Simulation summary

(100) monoclinic Ba₃Cu₂Ag₄ surface (space group #12), half a plane of Ba termination above Ag | r2SCAN | tensile surface stress averaged over directions 0.3 N/m
(110) tetragonal Hf₂Pt₃ surface (space group #139), Hf₂Pt₃ termination above Hf₂Pt₃ | r2SCAN | tensile surface stress averaged over directions 2.3 N/m
(101) tetragonal LaNiSb₂ surface (space group #129), Sb termination above NiSb | r2SCAN | tensile surface stress averaged over directions 1.3 N/m
(11-20) rhombohedral HgGa₄Sb₄Te surface (space group #160), HgGa₄Sb₄Te termination above HgGa₄Sb₄Te | r²SCAN+rVV10 | tensile surface stress averaged over directions 0.6 N/m
(100) orthorhombic YMg₄Cu surface (space group #65), 2 Mg termination above 2 Mg, Y, 2 Cu and 2 Mg | r2SCAN | tensile surface stress averaged over directions 0.7 N/m
(10-11) hexagonal BaMg₂ surface (space group #194), half a plane of Mg termination above Mg and Ba | r2SCAN | tensile surface stress averaged over directions 0.3 N/m
(100) rock-salt MgSe surface, MgSe termination above MgSe | r2SCAN | tensile surface stress averaged over directions 1.4 N/m
(100) orthorhombic Sr₃Pd₄Bi₄ surface (space group #71), Sr₃Pd₄Bi₄ termination above Sr₃Pd₄Bi₄ | r²SCAN+rVV10 | tensile surface stress averaged over directions 0.5 N/m
(110) cubic Cu₇Ge surface (space group #225), half a plane of Cu termination above Cu₃Ge | r2SCAN | tensile surface stress averaged over directions 1.8 N/m
(001) tetragonal NdOs₂Si₂ surface (space group #139), half a plane of Nd termination above Si | r2SCAN | tensile surface stress averaged over directions 0.1 N/m
(01-12) rhombohedral LuNb₆Cl₁₈ surface (space group #148), 2 Cl termination above Cl | r²SCAN+rVV10 | tensile surface stress averaged over directions 0.1 N/m
(110) monoclinic SrZnTi₂O₆ surface (space group #15), O termination above Sr | r2SCAN | tensile surface stress averaged over directions 0.6 N/m
CaRh2In2 (space group P4/mbm), (110) surface, ending in half a plane of Ca over RhIn | r2SCAN | tensile surface stress averaged over directions 1.5 N/m
V7O13 (space group P-1), (103) surface, ending in half a plane of O over half a plane of O and O | r2SCAN | tensile surface stress averaged over directions 1.2 N/m
(10-10) trigonal TbH₃ surface (space group #165), H termination above TbH₂ | r2SCAN | tensile surface stress averaged over directions 0.2 N/m
rock-salt HfC (space group Fm-3m), (111) surface, ending in half a plane of Hf over C | r2SCAN | tensile surface stress averaged over directions -1.0 N/m